Simulation summary

ZnS (I-4m2), neutral Zn vacancy, under -1.2% of biaxial strain in the (001) plane, 32-atom cell, S-rich by AM05 (remark: doubtful: it includes the strain energy of another functional's geometry) => E<sub>form</sub> 2.7 eV
CoBi (P63/mmc), neutral Bi vacancy, 32-atom cell, Co-rich by PET-OMat-S (machine-learned potential) => E<sub>form</sub> 3.0 eV
β-Si<sub>3</sub>N<sub>4</sub>, neutral silicon vacancy defect, 28-site supercell, μ_Si at the Si-rich limit by DFT (PBEsol) => E<sub>form</sub> 11.9 eV
CuAu-I ordered In<sub>0.5</sub>Ga<sub>0.5</sub>As (P-4m2), neutral indium vacancy defect, 32-atom cell, chemical potentials of the pure elements by DFT (PBE) (remark: doubtful: it includes the strain energy of another functional's geometry) => E<sub>form</sub> 2.5 eV
NbWS<sub>3</sub>Se (P3m1), neutral sulfur vacancy defect (site 2 of 3), 24-atom cell, chemical potentials of the pure elements by PBE+D3(BJ) => E<sub>form</sub> 3.8 eV
Si<sub>2</sub>CGe (P-4m2), neutral carbon vacancy defect, 32-atom cell, chemical potentials of the pure elements by DFT (PBEsol) (remark: doubtful: it includes the strain energy of another functional's geometry) => E<sub>form</sub> 0.4 eV
AlInO3 (R3c), neutral H interstitial, 40-atom cell, from the pure elements by PBE+D3(BJ) (remark: doubtful: it includes the strain energy of another functional's geometry) => E<sub>form</sub> 1.5 eV
Ti<sub>2</sub>P (P-62m), neutral titanium vacancy defect (11-fold site), 27-site supercell, μ_P at the P-rich limit by DFT-LDA (remark: doubtful: it includes the strain energy of another functional's geometry) => E<sub>form</sub> 1.0 eV
GeSi2C3 (P3m1), neutral C vacancy (next to 1 Ge and 3 Si), 24-atom cell, from the pure elements by r2SCAN+D3(BJ) (remark: doubtful: it includes the strain energy of another functional's geometry) => E<sub>form</sub> 4.2 eV
Hf4ZrC5 (C2/m), neutral C vacancy (next to 6 Hf), 30-atom cell, from the pure elements by PET-OMat-S (machine-learned potential) => E<sub>form</sub> 1.2 eV
ordered Hf<sub>0.75</sub>Zr<sub>0.25</sub>O<sub>2</sub> (Pmm2), neutral oxygen vacancy defect (site 1 of 6), 48-atom cell, chemical potentials of the pure elements by DFT (PBE) (remark: doubtful: it includes the strain energy of another functional's geometry) => E<sub>form</sub> 5.7 eV
CuInSe2 (P-4m2), neutral O interstitial, 32-atom cell, from the pure elements by r2SCAN+D4 => E<sub>form</sub> -0.1 eV
TaWC<sub>2</sub> (Pmm2), neutral tantalum vacancy defect, 32-atom cell, chemical potentials of the pure elements by r2SCAN+rVV10 (remark: doubtful: it includes the strain energy of another functional's geometry) => E<sub>form</sub> 5.2 eV
Ta<sub>2</sub>Si (I4/mcm), neutral silicon vacancy defect, 24-site supercell, μ_Ta at the Ta-rich limit by DFT (PBE) => E<sub>form</sub> 1.7 eV
Ga<sub>2</sub>Se<sub>2</sub>S (P1), neutral sulfur vacancy defect (site 2 of 2), 30-atom cell, chemical potentials of the pure elements by DFT (PBE) => E<sub>form</sub> 2.6 eV
Mg2CdZnO4 (P3m1), neutral Cd vacancy, 32-atom cell, from the pure elements by DFT (PBEsol) => E<sub>form</sub> 4.8 eV